Q: What does CCSD(T)//ωB97X-D3(BJ) give for the gas-phase conversion of MoO₂Br₂ to MoO₂(SiH₃)Br via silylation by Si₂H₆ with release of SiH₃Br (remark: not checked against measurements; DFT didn't confirm the whole path; part of the path wasn't followed, so the barrier may be higher; its basis overbinds saddles with such heavy atoms, so the barrier is probably too low)?
A: The singlet TS enthalpy at 298 K with respect to the isolated reactants is 126.6 kJ mol⁻¹.

Q: What does ωB97M-V//ωB97X-D3(BJ) give for the gas-phase reaction Ru(C2H5)Cp(CO)2 + B(OH)(OSiH3)2 → Ru(OB(OSiH3)2)Cp(CO)2 + C2H6 (second reactant: a molecular model of boron's hydroxyl; surface modeled: silica) (remark: not checked against measurements)?
A: The enthalpy of the singlet transition state for step 2 of 2 relative to the separated reactants at 298 K is 136.5 kJ mol⁻¹.